DFT results

crystal	symmetry	functional	result	expt.
Ta2O5 (ditantalum pentoxide)	#12	PBE	cell parameter a 8.684 Å; cell parameter along the b axis 6.737 Å; unit cell dimension c 5.951 Å; D_calc 5.648 g/cm³; mean nearest-neighbor separation 1.889 Å; lattice parameter β (conventional cell) 131.7 °	Ta2O5 (orthorhombic): density 8.27 g/cm³
YAgZnP2	P3m1	PBE	theoretical lowest direct bandgap 0.779 eV	-